First-principles data

Formula, Symmetry, System, Theory, Remark, Substitution energy [eV]
Cu2O, Pn-3m, "Pd substituting for Cu, 1 in 16", PBEsol, -, 0.5
ZrTiInN, P-6m2, "cadmium-on-indium substitution (Cd_In) (next to 6 In and 6 Ti), 1/8 substitution", PET-OMAD-S (machine-learned potential), -, 0.5
In3AlAs3Bi, Amm2, "Se substituting for Bi, 1 in 4", PBEsol, -, -1.4
CuZnS₂, P3m1, "gold-on-copper substitution (Au_Cu), (0001)-oriented, in-plane biaxial strain of +2%, 1 of 9 sites doped", PBE, doubtful: it includes the strain energy of another functional's geometry, 0.7
NbWMo₂S₈, Pmm2, "arsenic-on-sulfur substitution (As_S) (next to 1 Mo and 2 Nb), 1/16 substitution", vdW-DF-C09, doubtful: it includes the strain energy of another functional's geometry, 2.5
ordered Sn₀.₅Si₀.₅O₂, Cmmm, "antimony-on-tin substitution (Sb_Sn), 1/4 substitution", PBEsol, -, 2.1
TaSiAs, P4/nmm, "aluminum-on-silicon substitution (Al_Si), 1/8 substitution", AM05, doubtful: it includes the strain energy of another functional's geometry, 0.7
rock salt silicon carbide, -, "boron-on-carbon substitution (B_C), 1/27 substitution", PBEsol, -, 1.1
CdAl₂S₄ (cadmium thioaluminate), I4₁/amd, "bismuth-on-cadmium substitution (Bi_Cd), 1/4 substitution", AM05, doubtful: it includes the strain energy of another functional's geometry, 2.7
B2 MgAu, -, "copper-on-gold substitution (Cu_Au), 1/16 substitution", PET-OMat-S (machine-learned potential), -, 1.0
Al₆PAs₂Sb₃, P3m1, "silicon-on-antimony substitution (Si_Sb) (site 3 of 3), 1/12 substitution", r2SCAN+D4, doubtful: it includes the strain energy of another functional's geometry, 0.9
Ba2SnO4, Pbam, "Ga substituting for Sn, 1 in 4", r2SCAN, -, 1.4
ordered BiSbS₁.₅Te₁.₅, Cm, "germanium-on-bismuth substitution (Ge_Bi) (next to 6 S), 1/6 substitution", MACE-MPA-0+D3(BJ) (machine-learned potential), -, 0.4
In₂GaP₂As, P3m1, "cadmium-on-indium substitution (Cd_In) (site 4 of 4), 1/12 substitution", PET-OMat-S (machine-learned potential), -, 0.7
ordered Si₀.₅Ge₀.₅, P-3m1, "bismuth-on-germanium substitution (Bi_Ge) (next to 4 Si), 1/16 substitution", PBEsol, -, 1.5
Sc₃B₅As₈, Pm, "selenium-on-arsenic substitution (Se_As) (site 8 of 8), 1/16 substitution", PBE, doubtful: it includes the strain energy of another functional's geometry, -0.6
ZnSnSb2, I-42d, "In substituting for Sn, 1 in 8", PBEsol, -, 0.0
Sr₃P₄, Cc, "sulfur-on-phosphorus substitution (S_P) (8-fold site), 1/16 substitution", MACE-MPA-0+D3(BJ) (machine-learned potential), -, -0.8
VN (vanadium mononitride), P6₃/mmc, "aluminum-on-vanadium substitution (Al_V), 1/18 substitution", PBE, -, 1.2
ordered In₀.₅GaAl₀.₅O₃, R3, "germanium-on-aluminum substitution (Ge_Al), 1/4 substitution", PBEsol+D3, doubtful: it includes the strain energy of another functional's geometry, 4.9
ordered W₀.₇₅Mo₀.₂₅SeTe, Pm, "antimony-on-tungsten substitution (Sb_W) (next to 4 Se, 2 Te and 2 W), 1/6 substitution", r2SCAN, doubtful: it includes the strain energy of another functional's geometry, 2.5
Ta₂GaC MAX phase, -, "boron-on-carbon substitution (B_C), 1/8 substitution", MACE-MPA-0 (machine-learned potential), -, 0.2
Sc3InGa2N6, Cm, "C substituting for N (next to 1 Ga and 5 Sc), 1 in 12", PBE, doubtful: it includes the strain energy of another functional's geometry, 3.9
ZrSnS4, P3m1, "In substituting for Sn, 1 in 4", r2SCAN+D3(BJ), -, 0.7